{"formula": "Pt in place of one Al atom in the top plane of the Al-terminated NiAl(100) surface", "xc": "BEEF-vdW on rescaled rev-vdW-DF2 geometries", "remark": "the same calculation in rev-vdW-DF2 missed its lab check on pure metals; the clean slab may be magnetic", "substitution energy (Pt taken from solid Pt, Al returned to solid Al) [eV]": -0.88}